Computed values

We ran r2SCAN meta-GGA on CRhTi2 (space group P63/mmc, No. 194) (in the unit cell of V2RhC) and found that its density of states N(E) averaged over approximately EF ± 0.2 eV is 0.410 states/eV per atom.
When MoVSe2Te2 (space group P3m1) is calculated with GGA-PBEsol, the density of states N(E) averaged over approximately EF ± 0.2 eV is 0.203 states/eV per atom, the spin polarisation in the vicinity of the Fermi level is -50.90 % and the maximum atom-resolved spin moment is 1.018 Bohr magnetons.
We ran LAK on Hf2Mo (space group Cmcm, No. 63) (+2% strain applied along the [010] axis) and found that its density of states N(E) averaged over approximately EF ± 0.2 eV is 1.079 states/eV per atom.
We ran r2SCAN meta-GGA on C2N3Ru2W3 (space group P-6m2, No. 187) (in the unit cell of Nb2W3C2N3) and found that its density of states N(E) averaged over approximately EF ± 0.2 eV is 0.815 states/eV per atom.